| Crystal | Symmetry | Functional | Remark | ScCo2NiC–LaCo2NiC mixing energy (P4/mmm endmembers as reference) [meV per atom] |
|---|---|---|---|---|
| LaScCo4Ni2C2 | I4/mmm | RPA@r2SCAN | doubtful: the cell and its end members may not have kept one structure | 31.70 |